HSE06+rVV10 on r2SCAN+rVV10 geometries predicts that single Rh atom on freestanding 1T-TiS2 monolayer with two S vacancies at nearest sites on opposite faces (remark: the same calculation in r2SCAN+rVV10 missed its lab check; includes a lasting relaxation of the sheet; the empty opening is metastable) has an adsorption energy at the most stable site, relative to the isolated atom (positive = bound) of 4.67 eV, an ETS (through-sheet penetration, free atom = 0) of -3.76 eV, an energy relative to an adatom on the pristine sheet at its deepest site of -0.63 eV and an energy at the top of the pass-through path measured from the adatom state on the pristine monolayer of 0.27 eV.

rev-vdW-DF2 on r2SCAN+rVV10 geometries predicts that one In atom on free-standing monolayer 1H-MoS2 with three empty S columns about one ring (remark: the same calculation in r2SCAN+rVV10 missed its lab check) has an adsorption energy at the most stable site, relative to the isolated atom (positive = bound) of 3.40 eV, an ETS (through-sheet penetration, free atom = 0) of -0.97 eV, an energy relative to an adatom on the pristine sheet at its deepest site of -2.12 eV and an energy at the top of the pass-through path measured from the adatom state on the pristine monolayer of 0.30 eV.

RPBE on r2SCAN+rVV10 geometries gives one Mn atom on free-standing pristine graphene (remark: the same calculation in r2SCAN+rVV10 missed its lab check; may not be converged) an adsorption energy at the most stable site, relative to the isolated atom (positive = bound) of -0.24 eV and an ETS (through-sheet penetration, free atom = 0) of 7.37 eV.

r2SCAN+rVV10 gives one Na atom on free-standing monolayer h-BN with a six-atom hole (one ring) (remark: this method missed its lab check) an adsorption energy at the most stable site, relative to the isolated atom (positive = bound) of 3.28 eV, a formation energy at the most stable site, referenced to bulk Na of -2.15 eV and an energy relative to an adatom on the pristine sheet at its deepest site of -3.14 eV.

HSE06+rVV10 on r2SCAN+rVV10 geometries gives one Ni atom on suspended single-layer 1H-WS2 with a vacancy cluster of one W plus its six nearest-neighbour S atoms (remark: the same calculation in r2SCAN+rVV10 missed its lab check; the empty opening is metastable) an adsorption energy at the most stable site, relative to the isolated atom (positive = bound) of 5.18 eV and an energy relative to an adatom on the pristine sheet at its deepest site of -3.09 eV.

rev-vdW-DF2 on r2SCAN+rVV10 geometries gives one W atom on free-standing graphene with a hexavacancy (one ring removed) (remark: the same calculation in r2SCAN+rVV10 missed its lab check) an adsorption energy at the most stable site, relative to the isolated atom (positive = bound) of 10.04 eV and an energy relative to an adatom on the pristine sheet at its deepest site of -9.37 eV.

rev-vdW-DF2 on r2SCAN+rVV10 geometries gives Ga single atom on defective free-standing 1H-WS2 monolayer with one missing W atom (remark: the same calculation in r2SCAN+rVV10 missed its lab check) an adsorption energy at the most stable site, relative to the isolated atom (positive = bound) of 4.42 eV and an energy relative to an adatom on the pristine sheet at its deepest site of -3.54 eV.

rev-vdW-DF2 on r2SCAN+rVV10 geometries gives one Ag atom on free-standing graphene with a single C vacancy, at 4% biaxial tension (remark: the same calculation in r2SCAN+rVV10 missed its lab check) an adsorption energy at the most stable site, relative to the isolated atom (positive = bound) of 2.68 eV, an ETS (through-sheet penetration, free atom = 0) of -1.05 eV, an energy relative to an adatom on the pristine sheet at its deepest site of -2.50 eV and an energy at the top of the pass-through path measured from the adatom state on the pristine monolayer of -0.87 eV.

HSE06+rVV10 on r2SCAN+rVV10 geometries predicts that one Pb atom on an ideal, vacancy-free InSe ML membrane (freestanding) (remark: the same calculation in r2SCAN+rVV10 missed its lab check) has an adsorption energy at the most stable site, relative to the isolated atom (positive = bound) of 1.25 eV and an ETS (through-sheet penetration, free atom = 0) of 0.25 eV.

HSE06+rVV10 on r2SCAN+rVV10 geometries gives a single Hf atom on unsupported monolayer hexagonal BN with a six-atom ring hole passivated by 6 H, one per rim atom (remark: the same calculation in r2SCAN+rVV10 missed its lab check; a lower state that displaces an atom of the sheet isn't counted) an adsorption energy at the most stable site, relative to the isolated atom (positive = bound) of 1.10 eV and an energy relative to an adatom on the pristine sheet at its deepest site of -0.32 eV.

rev-vdW-DF2 on r2SCAN+rVV10 geometries gives one yttrium atom on an unsupported, defect-free monolayer of 1T-SnS2 (remark: the same calculation in r2SCAN+rVV10 missed its lab check; may not be converged) an adsorption energy at the most stable site, relative to the isolated atom (positive = bound) of 7.78 eV.

RPBE on r2SCAN+rVV10 geometries gives Zn adatom on freestanding 1H-MoS2 (monolayer) with one Mo atom substituted by Re (remark: the same calculation in r2SCAN+rVV10 missed its lab check) an adsorption energy at the most stable site, relative to the isolated atom (positive = bound) of -0.15 eV, an ETS (through-sheet penetration, free atom = 0) of 5.05 eV, an energy relative to an adatom on the pristine sheet at its deepest site of 0.00 eV and an energy at the top of the pass-through path measured from the adatom state on the pristine monolayer of 4.90 eV.